DFT-PBE run on orthorhombic Mg3Cd2O5 (Immm), (010) facet, 6.7 Å film finished: IP = 5.0 eV
revTPSS run on trigonal Cd2SSe (P3m1), (11-20) facet, 8.6 Å film finished: conduction band minimum below the vacuum level = 4.2 eV
DFT-PBEsol run on HfZrN2 (P4/mmm) finished: compression modulus = 277 GPa
DFT-PBE run on monoclinic Ni3In2Bi2 (C2/m), (001) facet, 15.7 Å film finished: E_vac − EF = 3.9 eV
DFT-PBEsol run on thortveitite-type yttrium disilicate, Al_Si, 1 in 6 finished: lattice parameter along the a axis = 6.807 Å, b-axis lattice constant = 9.079 Å, length of lattice vector c = 4.795 Å, mean dopant–neighbour distance over the 4 closest atoms = 1.753 Å, relative change in mean atomic volume = 1.599 %
DFT-PBE run on Ge2SiC (Pmm2), P substituting for C, 12.5% P (remark: doubtful: the cells may differ in a second way, such as a distortion that only some of them made, so their differences needn't come from the stated change) finished: mean density of states in a window of roughly ±0.4 eV centred on EF = 0.170 states/eV per atom
PBE+D4 run on monoclinic CdMg4O5 (Cm) (remark: doubtful: it includes the strain energy of another functional's geometry) finished: ΔHf = -2.4 eV atom⁻¹
DFT-PBE run on alpha-CsPbI3 (Pm-3m) finished: electron effective mass = 0.18 m0
DFT-PBEsol run on AgAuTe (Cmcm), (100) surface, 8.8 Å film finished: E_surf = 0.1 J/m²
DFT (LDA) run on InGaS2 (R3m), sheet, 2 layers (remark: doubtful) finished: IP = 5.7 eV
rev-vdW-DF2 run on monoclinic HfSn2S5Se (Cm), freestanding sheet, 1 layer (remark: doubtful) finished: conduction band minimum below the vacuum level = 5.8 eV
DFT (LDA) run on monoclinic As4S3Se3 (Cm), freestanding sheet, 1 layer (remark: doubtful) finished: conduction band minimum below the vacuum level = 4.5 eV